Computed values

* the aqueous cleavage of the Si-Ge bond of SiH2(GeH3)-GeH3 (a cluster model of SiGe) by water (helped by H3PO4), 3 further explicit waters, etchant at 1 mol/L, direct path with no adduct: ωB97M-V/SMD//B3LYP-D4 (remark: this method missed its lab check; a structure keeps a stray imaginary mode) Gibbs free energy of the intermediate (bond cleaved, new group on the central atom) relative to the separated reactants at 25 °C 128.0 kJ/mol
* the aqueous cleavage of the Si-Si bond of SiH(SiH3)(OH)-SiH3 (a cluster model of silicon) by acid hydrolysis with H3O⁺, 3 further explicit waters, etchant at 1 mol/L, associative path: r2SCAN-D4/SMD//B3LYP-D4 (remark: this method missed its lab check; a structure keeps a stray imaginary mode; probably too high, as the hydronium must stay beside the bond) free energy of the adduct intermediate relative to the isolated reactants at 25 °C 52.2 kJ/mol
* H3O⁺-assisted hydrolysis of Ga(OH)2(H2O)–PH2 (a cluster mimicking GaP) at the Ga–P bond in water, 2 more waters included explicitly, 1 mol dm⁻³ etchant, proceeds by hydrolysis: DLPNO-CCSD(T)/CBS//B3LYP-D4 plus ωB97M-V/SMD solvation (remark: this method missed its lab check; a structure keeps a stray imaginary mode; includes the metal's uptake of water; the metal may hold too few waters) ΔG of INT relative to isolated reactants at 25 °C (bond uncleaved, no new non-water ligand on the metal) -7.7 kJ/mol
* H3PO4-induced Si–O scission in the SiH2(SiH3)-OH cluster model of silicon under aqueous conditions, 3 additional explicit water molecules, 1 M etchant, associative mechanism: PBE0-D3(BJ)/SMD//B3LYP-D4 (remark: this method missed its lab check; a structure keeps a stray imaginary mode) free energy of the adduct intermediate relative to the isolated reactants at 25 °C 30.7 kJ/mol
* wet-etch step in which aqueous H3O⁺ hydrolyzes the Si-C bond of a Si(OH)3-C(SiH3)3 cluster representing SiC or SiCO, 3 additional explicit water molecules, 1 M etchant, associative mechanism: ωB97M-V/C-PCM//B3LYP-D4 (remark: this method missed its lab check; a structure keeps a stray imaginary mode; probably too high, as the hydronium must stay beside the bond) free energy of the adduct intermediate relative to the isolated reactants at 25 °C 93.6 kJ/mol
* Ge-Si bond breaking by H2O in the water-solvated Ge(SiH3)2F-SiH3 cluster model of SiGe, neat H₂O, associative path, 3 added explicit H₂O: r2SCAN-D4/SMD//B3LYP-D4 (remark: this method missed its lab check; a structure keeps a stray imaginary mode) free energy of the adduct intermediate relative to the isolated reactants at 25 °C 18.4 kJ/mol